Simulation summary

crystal; symmetry; method; reflectance (450 nm) [%]; reflectance (550 nm) [%]; reflectance (633 nm) [%]; reflectance (650 nm) [%]
tetragonal Mg4InGa; P4/mmm, #123; r²SCAN; 71; 60; 36; 30
tetragonal Sc2HfInC; P4/mmm, #123; r²SCAN; 56; 49; 47; 47
monoclinic BiInSe2; C2/m, #12; r²SCAN+rVV10; 42; 38; 36; 36
hexagonal LaCo3Si2; P6/mmm, #191; r²SCAN; 40; 46; 52; 55
orthorhombic BaAu3In3; Pmmn, #59; r²SCAN; 59; 57; 63; 66
orthorhombic NiRu3P2; Pmc21, #26; r²SCAN; 50; 54; 54; 54
Cr2GeS4; Fd-3m; r²SCAN; 32; 32; 29; 30
hexagonal ScZnAl; P63/mmc, #194; r²SCAN; 39; 46; 51; 52
monoclinic NbAl; P21/m, #11; r²SCAN; 53; 51; 53; 53
orthorhombic BaAg6In6; Immm, #71; r²SCAN; 70; 73; 74; 74
monoclinic InGa3Al; C2/m, #12; r²SCAN; 85; 84; 84; 84
cubic nickel antimony sulfide (NiSbS); P213, #198; r²SCAN; 50; 43; 45; 46